- SrHgBiH in No. 156: r²SCAN formation enthalpy -0.47 eV atom⁻¹
- Cd2GaTe2I3 in No. 156: r²SCAN formation enthalpy -0.58 eV atom⁻¹
- In2S3 in No. 44: HSE06 formation enthalpy -0.65 eV atom⁻¹ [experiment: In2S3 (I41/amd): formation enthalpy -355.6 kJ/mol (298 K)]
- Pb2RhF7 in No. 14: r²SCAN formation enthalpy -2.30 eV atom⁻¹